Calculated properties

Cu₂BeI₄ in I4̄2m was studied in HISS+SOC, where its calculated band gap equals 3.91 eV. An isolated sheet of GST-124 (GeSb₂Te₄) in Pbam (1-layer-thick film) was studied in HSE06, where its electron affinity (EA) equals 3.68 eV. Within r²SCAN, the (100) surface of matlockite-type BaFCl in P4/nmm (4.4 Å film) is found to have an electron affinity (EA) of 1.18 eV. Within r²SCAN, neutral Hg on the Zn site (site 4 of 7) in ordered Hg₀.₁₂₅Zn₀.₈₇₅S in P3m1 (pure-element reservoirs, 48-atom supercell) is found to have a formation enthalpy of 1.71 eV.